Calculated properties

crystal; space group; method; remark; result
Cu(H3PO4)2(H2PO4)2; P-1; HSE06; -; maximum absolute local magnetic moment on Cu (atomic-sphere integration) 0.80 μB
Cs2RbCoH6; Fm-3m; r2SCAN; -; incompressibility 24 GPa
Pd12PtSn3; P4/mmm; r2SCAN; -; "intraband plasma frequency 2.46 eV; root mean square (RMS) electron velocity on the Fermi surface 2.97 ×10⁵ m/s; interconnect figure of merit ρλ 28.5 ×10⁻¹⁶ Ω m²; smallest intraband plasma frequency 2.04 eV; ωp,max 2.64 eV; figure of merit ρλ along the optimal transport axis 25.3 ×10⁻¹⁶ Ω m²"
MgRuSn; Imma; r2SCAN; -; g(EF) 0.41 per eV per atom
Sr2CaPd4Bi3; P-4m2; r2SCAN+rVV10; -; "number of 4d electrons per palladium atom in filled states 9.5; occupied Pd 4d band center relative to the Fermi level -2.97 eV; number of 6s electrons per bismuth atom in filled states 1.7; occupied Bi 6s band center relative to the Fermi level -11.34 eV; number of 6p electrons per bismuth atom in filled states 3.9; occupied Bi 6p band center relative to the Fermi level -2.93 eV"
LaSc3S6; P21/m; r2SCAN; -; stiffness coefficient c46 -4.3 GPa
PaO2F; P3m1; r2SCAN shifted to the HSE06 gap; -; "lowest photon energy with direct absorption coefficient α_dir ≥ 1 μm⁻¹ 5.12 eV; calculated absorption edge offset above Eg 0.37 eV; lowest photon energy with direct absorption coefficient α_dir ≥ 10 μm⁻¹ 5.21 eV; direct absorption coefficient at 589 nm 0.00 per μm; ideal solar cell efficiency for a 0.5 μm thick absorber with direct absorption only 0.0 %"
GdPSeS3; P-1; HSE06; -; calculated smallest valence-to-conduction band separation at the same k-point 2.94 eV
K3PrNd2S6; C2/m; r2SCAN+rVV10; -; average volume per atom 27.6 Å³/atom
Rb4OsO4; I4/m; r2SCAN; -; "nearest-neighbour bond length d(Os–O) 1.90 Å; nearest-neighbour bond length d(Rb–O) 2.70 Å"
SrAgGa3; I-4m2; r2SCAN; metallic, and in good metals electrons carry most of the heat; "ratio of bulk modulus to shear modulus 1.80; compressional wave velocity 4.09 km s⁻¹; transverse wave speed cT 2.31 km s⁻¹; mean acoustic wave velocity 2.57 km s⁻¹; characteristic Debye temperature Θ 277 K; κ_min 0.63 W m-1 K-1"
C20H20F4N8O10; P-1; r2SCAN+rVV10; -; formation energy per atom -0.54 eV atom⁻¹
C12H36AgBiI12N4; P-1; r2SCAN+rVV10; -; "conduction-band effective mass at 2° from the a axis 0.72 mₑ; conduction-band effective mass along b 4.0 mₑ; effective electron mass along c* 14 mₑ"
RbSbSeS; P-1; r2SCAN+rVV10; -; average volume per atom 33.4 Å³/atom
Y2Ru2Ge2C; C2/m; r2SCAN; -; "nearest-neighbour bond length d(Ru–C) 1.86 Å; nearest-neighbour bond length d(Ru–Ge) 2.44 Å; nearest-neighbour bond length d(Y–C) 2.66 Å"
Ni5P; C2/m; r2SCAN; -; "intraband plasma frequency 3.16 eV; root mean square (RMS) electron velocity on the Fermi surface 2.13 ×10⁵ m/s; interconnect figure of merit ρλ 11.7 ×10⁻¹⁶ Ω m²; smallest intraband plasma frequency 2.90 eV; ωp,max 3.35 eV; figure of merit ρλ along the optimal transport axis 10.5 ×10⁻¹⁶ Ω m²"